Simulation summary

r²SCAN+rVV10 predicts that Ge2S2SeTe (No. 156) has an incompressibility of 38 GPa.